Simulation summary

| Compound | Case | Method | Remark | O 1s XPS binding energy shift (initial-state approximation) referenced to the mean of all O sites in the defect-free film [eV] | Initial-state chemical shift of the O 1s XPS binding energy from the same atom's defect-free value [eV] |
|---|---|---|---|---|---|
| a-InGaO (In:Ga = 1:5) | O atom (bonded to 1 In and 2 Ga; 3.04 Å from the defect) at an O vacancy (charge +2; the missing O was bonded to 3 Ga; nearest metals Ga at 1.8 Å, Ga at 2.0 Å, Ga at 2.3 Å, Ga at 2.5 Å and Ga at 3.2 Å) | r²SCAN | not checked against measurements; a learned potential made the glass; includes a lasting rearrangement of the glass; without the cell's charged background, about 0.2 eV higher per unit of positive charge; with the core hole its sign may differ | -0.35 | -0.53 |
| a-GaZnO (Ga:Zn = 1:5) | O atom (bonded to 4 Zn; 2.97 Å from the defect) at an O vacancy holding one H (charge -1; as H on metal; the missing O was bonded to 4 Zn; nearest metals Zn at 1.6 Å, Zn at 1.7 Å, Zn at 1.7 Å, Zn at 2.2 Å and Zn at 3.5 Å) | r²SCAN | not checked against measurements; a learned potential made the glass; metals trap two of the electrons, and in HSE06 such forms are almost never as stable as charge +1; without the cell's charged background, about 0.2 eV higher per unit of positive charge; with the core hole its sign may differ | -0.12 | -0.08 |
| amorphous Ga-Zn oxide (Ga:Zn = 5:1) | O atom (bonded to 3 Ga; 2.35 Å from the defect) at interstitial H (charge -1; as H on metal; nearest metals Ga at 1.6 Å, Ga at 2.3 Å, Ga at 2.6 Å, Ga at 3.0 Å and Ga at 3.2 Å) | r²SCAN | not checked against measurements; a learned potential made the glass; usually not the lowest form at this charge; without the cell's charged background, about 0.2 eV higher per unit of positive charge; with the core hole its sign may differ | -0.02 | -0.19 |
| amorphous In-Ga oxide (In:Ga = 1:2) | O atom (bonded to 1 In and 2 Ga; 3.98 Å from the defect) at interstitial H (charge +1; as a hydroxyl; nearest metals Ga at 2.6 Å, Ga at 2.6 Å, Ga at 2.7 Å, Ga at 3.1 Å and In at 3.3 Å) | r²SCAN | not checked against measurements; a learned potential made the glass; includes a lasting rearrangement of the glass; without the cell's charged background, about 0.2 eV higher per unit of positive charge; with the core hole its sign may differ | -0.56 | 0.11 |
| amorphous In-Ga-Zn oxide (In:Ga:Zn = 4:1:1) | O atom (bonded to 3 In and 1 Ga; 3.12 Å from the defect) at an O vacancy with one H 2.6 Å away (charge -1; as H on metal; the missing O was bonded to 3 In and 1 Zn; the metals nearest to the vacant site are Ga at 1.7 Å, In at 1.7 Å, In at 2.5 Å, In at 2.9 Å and Zn at 3.2 Å) | r²SCAN | not checked against measurements; a learned potential made the glass; metals trap two of the electrons, and in HSE06 such forms are almost never as stable as charge +1; without the cell's charged background, about 0.2 eV higher per unit of positive charge; with the core hole its sign may differ | 0.19 | 0.05 |
| a-GaZnO (Ga:Zn = 2:1) | O atom (bonded to 1 Ga and 2 Zn; to 1 Ga and 3 Zn without the defect; 3.05 Å from the defect) at an O vacancy holding one H (charge -1; as H on metal; the missing O was bonded to 2 Ga and 2 Zn; nearest metals Ga at 1.6 Å, Ga at 2.1 Å, Zn at 2.4 Å, Zn at 3.3 Å and Zn at 3.4 Å) | r²SCAN | not checked against measurements; a learned potential made the glass; metals trap two of the electrons; includes a lasting rearrangement of the glass; without the cell's charged background, about 0.2 eV higher per unit of positive charge; with the core hole its sign may differ | -0.41 | -0.39 |
| a-GaZnO (Ga:Zn = 1:1) | O atom (bonded to 2 Ga and 1 Zn; 3.06 Å from the defect) at an O vacancy (charge 0; the missing O was bonded to 2 Ga and 1 Zn; nearest metals Ga at 1.5 Å, Ga at 1.6 Å, Zn at 2.3 Å, Zn at 3.3 Å and Ga at 3.6 Å) | r²SCAN | not checked against measurements; a learned potential made the glass; with the core hole its sign may differ | 0.35 | 0.23 |
| a-InGaO (In:Ga = 2:1) | O atom (bonded to 4 In; 2.91 Å from the defect) at interstitial H (charge +1; as a hydroxyl; nearest metals Ga at 2.3 Å, In at 2.4 Å, Ga at 2.6 Å, In at 3.0 Å and In at 3.4 Å) | r²SCAN | not checked against measurements; a learned potential made the glass; without the cell's charged background, about 0.2 eV higher per unit of positive charge; with the core hole its sign may differ | -0.18 | 0.27 |